LuCu3Fe4O12 (space group Im-3)
functional: GGA-PBE
ΔEf: -1.29 eV/atom

Sn2MnTe2I2 (space group R-3m)
functional: r2SCAN+rVV10
ΔEf: -0.43 eV/atom

P2ICl7 (space group P21)
functional: r2SCAN+D4
ΔEf: -0.67 eV/atom

Sr3Bi2 (space group R-3c)
functional: r2SCAN+rVV10
ΔEf: -1.02 eV/atom

lithium vanadium oxide (Li3V6O13) (space group Cm)
functional: r2SCAN+U
ΔEf: -2.42 eV/atom

vanadium cobalt phosphide (VCoP) (space group Pnma), spin-unpolarized
functional: GGA-PBE
ΔEf: -0.85 eV/atom

Sr-Hg compound SrHg (space group Pm-3m)
functional: r²SCAN
ΔEf: -0.58 eV/atom

lithium nickel hydride (Li3NiH5) (space group P4/mmm)
functional: r²SCAN
ΔEf: -0.35 eV/atom

rock-salt ScS (space group Fm-3m)
functional: r²SCAN
ΔEf: -2.11 eV/atom
experimental value: formation enthalpy -413 kJ/mol (NaCl type, 298 K)

strontium magnesium tin sulfide (SrMgSnS4) (space group Ama2)
functional: r2SCAN+rVV10
ΔEf: -1.41 eV/atom

lithium ruthenium boride (LiRuB) (space group P-421m)
functional: r²SCAN
ΔEf: -0.27 eV/atom

ReO3-type scandium(III) fluoride
functional: r²SCAN
ΔEf: -4.25 eV/atom
experimental value: formation enthalpy -389.4 kcal/mol, or -4.222 eV/atom (298 K)

cadmium manganese iron sulfide (Cd2Mn5Fe2S10) (space group P1)
functional: r2SCAN+rVV10
ΔEf: -0.86 eV/atom

barium chromium molybdenum oxide (Ba2CrMoO6) (space group Fm-3m)
functional: r²SCAN
ΔEf: -2.74 eV/atom

BaZr(BO3)2 (space group R-3)
functional: GGA-PBE
ΔEf: -2.94 eV/atom

scandium zirconium silicide (Sc2Zr3Si4) (space group P21/c)
functional: r²SCAN
ΔEf: -0.88 eV/atom